- Li2InAlSeS3 (P1, No. 1), (001) biaxial strain, ε = -1.6%: optB86b-vdW calculated band gap 2.7 eV
- LaYO2Te (I4mm, No. 107): TM calculated band gap 1.7 eV
- BaInSi2Ge (Imm2), on the lattice of BaInGa2Ge: HSE06 calculated band gap 0.0 eV
- ScSbSe3 (P21/m), -1% uniaxial strain along [100]: rVV10 calculated band gap 0.7 eV